Simulation summary

## Li2Cu3Ge (R-3m, rhombohedral)
DFT-r2SCAN results
mass per unit volume: 5.57 g/cm3
energy above the convex hull of competing phases: 48 meV atom⁻¹
cohesive energy per atom: 3.29 eV per atom
total DOS at the Fermi energy: 0.35 per eV per atom

## FeIrO4 (Cmmm, orthorhombic)
DFT-r2SCAN results
enthalpy of formation: -1.19 eV per atom